DFT (r2SCAN) gives Ti<sub>4</sub>Cd<sub>2</sub>Zn<sub>2</sub>B<sub>7</sub> [P-3m1] a density of 6.06 g/cm³, an energy above competing phases of 36 meV/atom, a cohesive energy of 5.25 eV/atom and a states at Fermi level of 0.20 per eV per atom.
r²SCAN+rVV10 gives Pb<sub>13</sub>Bi<sub>10</sub>Te<sub>15</sub> [Cm] a density of 8.50 g/cm³, an energy above competing phases of 23 meV/atom, a cohesive energy of 3.06 eV/atom and a states at Fermi level of 0.07 per eV per atom.
DFT (r2SCAN) predicts that Tl<sub>9</sub>GaTi<sub>3</sub>O<sub>12</sub> [P2<sub>1</sub>] has a density of 7.46 g/cm³, an energy above competing phases of 27 meV/atom and a cohesive energy of 4.59 eV/atom.
DFT (r2SCAN) gives Ba<sub>2</sub>La<sub>2</sub>Sb<sub>3</sub> [I-4] a density of 5.91 g/cm³, an energy above competing phases of 62 meV/atom, a cohesive energy of 4.11 eV/atom and a states at Fermi level of 0.81 per eV per atom.
DFT (r2SCAN) gives Hf<sub>2</sub>NbOs<sub>4</sub>Ga [P4/mmm] a density of 16.58 g/cm³, an energy above competing phases of 45 meV/atom, a cohesive energy of 7.31 eV/atom and a states at Fermi level of 0.08 per eV per atom.
DFT (r2SCAN) predicts that TiWB<sub>2</sub> [Cmcm] has a density of 10.29 g/cm³, an energy above competing phases of 115 meV/atom, a cohesive energy of 6.98 eV/atom and a states at Fermi level of 0.23 per eV per atom.
DFT (r2SCAN) gives Sc<sub>4</sub>SeS<sub>4</sub> [P-1] a density of 3.59 g/cm³, an energy above competing phases of 0 meV/atom, a cohesive energy of 5.55 eV/atom and a states at Fermi level of 0.33 per eV per atom.
r²SCAN+U gives brannerite-type MgV2O6 [C2/m] a density of 3.65 g/cm³ and an energy above competing phases of 12 meV/atom.
DFT (r2SCAN) predicts that Mg9Ge2S8 [R3m] has a density of 2.38 g/cm³, an energy above competing phases of 71 meV/atom and a cohesive energy of 3.83 eV/atom.
r²SCAN+rVV10 predicts that AuGaTe<sub>2</sub> [P-4m2] has a density of 7.30 g/cm³, an energy above competing phases of 60 meV/atom, a cohesive energy of 3.16 eV/atom and a states at Fermi level of 0.04 per eV per atom.
DFT (r2SCAN) gives PbLu<sub>5</sub>Y<sub>6</sub>O<sub>18</sub> [Pm] a density of 7.20 g/cm³ and a cohesive energy of 6.90 eV/atom.
DFT (r2SCAN) predicts that Ta2Te [P4/nmm] has a density of 12.21 g/cm³, a cohesive energy of 6.31 eV/atom and a states at Fermi level of 0.831 per eV per atom.